DFT results

Ru(0001)-(2×2)-O (0.25 ML, hcp sites), reaction [C6H6N]* + MoCl5 → Cl* + [C6H6N]MoCl4* at a full inhibitor layer of aniline (bound by aniline → C6H6N* + ½ H2; 4.0 per nm²), 1.76 nm² cell, gas at 10 Pa
functional: transition-state theory on r2SCAN+rVV10
remark: not checked against measurements; an unconfirmed saddle; each molecule is taken to wait as the bound ion; the adsorbed precursor is ionized, so this holds only at about one per cell; the product can fall back, so it assumes a further step that takes 1 s; with estimated vibrations
log10 of the net turnover frequency in s⁻¹ at 250 °C, neglecting competing reactions: -10.3
log10 of the net turnover frequency in s⁻¹ at 400 °C, neglecting competing reactions: -6.7
log10 of the net turnover frequency in s⁻¹ at 550 °C, neglecting competing reactions: -6.8

amorphous HfO2 with 6.7 OH per nm², reaction O-H* + HfCp(OMe)3 → O-Hf(OMe)3* + CpH (HfCp(OMe)3 = (cyclopentadienyl)trimethoxohafnium) at a full inhibitor layer of (dimethylamino)trimethylsilane (bound by SiMe3(NMe2) + H* → SiC3H9* + C2H7N; 2.5 per nm²), less one molecule per cell,, 1.19 nm² cell, gas at 10 Pa
functional: transition-state theory on ωB97M-V//r2SCAN+rVV10
remark: not checked against measurements; one patch of a glass that a learned potential made; with estimated vibrations
log10 of the net turnover frequency in s⁻¹ at 150 °C, neglecting competing reactions: 0.3
log10 of the net turnover frequency in s⁻¹ at 250 °C, neglecting competing reactions: 0.0
log10 of the net turnover frequency in s⁻¹ at 350 °C, neglecting competing reactions: -1.1

bare TiN(100) surface, reaction [C6H6N]* + Ru(cymene)(chd) → [C6H6N]Ru(cymene)* + chd (Ru(cymene)(chd) = (1,3-cyclohexadiene)(p-cymene)ruthenium) at a full inhibitor layer of aniline (bound by aniline → C6H6N* + ½ H2; 4.5 per nm²), 1.78 nm² cell, gas at 10 Pa
functional: transition-state theory on optB88-vdW//r2SCAN+rVV10
remark: not checked against measurements; from a constrained structure, not a true saddle; the final products' energy is unknown; with estimated vibrations
log10 of the net turnover frequency in s⁻¹ at 150 °C, neglecting competing reactions: -69.2
log10 of the net turnover frequency in s⁻¹ at 250 °C, neglecting competing reactions: -56.5
log10 of the net turnover frequency in s⁻¹ at 350 °C, neglecting competing reactions: -47.8

bare W(110) surface, reaction Mo(cht)(CO)3 → Mo(cht)(CO)2* + CO* (Mo(cht)(CO)3 = tricarbonyl(cycloheptatriene)molybdenum) at a full inhibitor layer of pyridine (bound by pyridine → C5H4N* + ½ H2; 4.7 per nm²), 1.48 nm² cell, gas at 10 Pa
functional: transition-state theory on rev-vdW-DF2//r2SCAN+rVV10
remark: not checked against measurements; a higher saddle may lie on the way; the inhibitors move aside, over an unknown barrier; with estimated vibrations
log10 of the net turnover frequency in s⁻¹ at 150 °C, neglecting competing reactions: -31.2
log10 of the net turnover frequency in s⁻¹ at 250 °C, neglecting competing reactions: -26.1
log10 of the net turnover frequency in s⁻¹ at 350 °C, neglecting competing reactions: -22.6

non-crystalline SiO₂ with 4.1 surface OH groups per square nanometer, reaction AlH3(NMe3) → AlH3* + NMe3 (AlH3(NMe3) = trihydrido(trimethylamine)aluminium) at a full inhibitor layer of (dimethylamino)trimethylsilane (bound by SiMe3(NMe2) + H* → SiC3H9* + C2H7N; 2.8 per nm²), 1.45 nm² cell, gas at 10 Pa
functional: transition-state theory on ωB97M-V//r2SCAN+rVV10
remark: not checked against measurements; from a constrained structure, not a true saddle; one patch of a glass that a learned potential made; the products lie above the transition state; the slab has a lower form; with estimated vibrations
log10 of the net turnover frequency in s⁻¹ at 150 °C, neglecting competing reactions: -2.5
log10 of the net turnover frequency in s⁻¹ at 250 °C, neglecting competing reactions: -1.3
log10 of the net turnover frequency in s⁻¹ at 350 °C, neglecting competing reactions: -0.6

bare Cu(111) surface, reaction C5H7N2* + H2 → IMe + H* at a full inhibitor layer of 1,3-dimethylimidazol-2-ylidene (bound by IMe → C5H7N2* + ½ H2; 3.4 per nm²), 1.48 nm² cell, gas at 10 Pa
functional: transition-state theory on r2SCAN+rVV10
remark: this method missed its lab check on layers' densities and losses; a higher saddle may lie on the way; the loss may only thin the layer
log10 of the net turnover frequency in s⁻¹ at 150 °C, neglecting competing reactions: -4.9
log10 of the net turnover frequency in s⁻¹ at 250 °C, neglecting competing reactions: -3.4
log10 of the net turnover frequency in s⁻¹ at 350 °C, neglecting competing reactions: -2.3
log10 of the net turnover frequency in s⁻¹ at 450 °C, neglecting competing reactions: -1.6

bare Mo(110) surface, reaction MoO2Cl2 → MoOCl2* + O* at a full inhibitor layer of (dimethylamino)dimethyl(octyl)silane (bound by SiMe2(nOct)(NMe2) → SiC12H28N* + ½ H2; 2.6 per nm²), 1.54 nm² cell, gas at 10 Pa
functional: transition-state theory on r2SCAN+rVV10
remark: not checked against measurements; from a constrained structure, not a true saddle; other bonds change too; the adsorbed precursor is ionized, so this holds only at about one per cell; the top may be a constrained point on the way into the layer; with estimated vibrations
log10 of the net turnover frequency in s⁻¹ at 250 °C, neglecting competing reactions: 3.8
log10 of the net turnover frequency in s⁻¹ at 400 °C, neglecting competing reactions: 3.0
log10 of the net turnover frequency in s⁻¹ at 550 °C, neglecting competing reactions: 2.4